Compound & Symmetry & Method & Volume [A^3/atom] \\
\hline
TaV2MoCN3 & P3m1 & PET-OMAD-S (machine-learned potential) & 9.5 \\
WSnTe4 & P-6m2 & rev-vdW-DF2 & 28.1 \\